Simulation summary

When GaInO3 (C2/m) is calculated with HSE06@PBE, the calculated band-gap energy is 3.07 eV. In experiments on it, the band gap is 3.3 eV (β-Ga2O3 type, approximate).
When α-Hg2MoO4 (C2/c) (+0.8% uniaxial strain along [001]) is calculated with LDA, the calculated band-gap energy is 1.49 eV.
When a sheet of InSe (+0.75% biaxial strain in its plane) is calculated with HSE06@PBE, the calculated band-gap energy is 2.27 eV.
We ran PW91 on W5Ta (Cmmm) and found that its calculated band-gap energy is 0.00 eV.